When Th3O4F4 (space group Cmmm) is calculated with PBE0, the theoretical energy band gap is 6.29 eV.

We ran r2SCAN meta-GGA on Nb3Sb (space group Pm-3n) and found that its shear elastic modulus is 87 GPa and its elastic modulus is 225 GPa.